amorphous InGaZnO4 of low density (5.24 g/cm³), O atom (bonded to 2 In and 1 Zn; 3.64 Å from the defect) at interstitial H (charge -1; as a hydroxyl; nearest metals Ga at 2.4 Å, Zn at 2.5 Å, Ga at 3.1 Å, Ga at 3.6 Å and Zn at 3.6 Å); HSE06 on r2SCAN geometries (remark: such values missed their lab check; a learned potential made the glass; it may ionize in a larger cell; metals trap two of the electrons, and in HSE06 such forms are almost never as stable as charge +1; includes a lasting rearrangement of the glass); ¹⁷O quadrupole coupling constant (C_Q) 4.94 MHz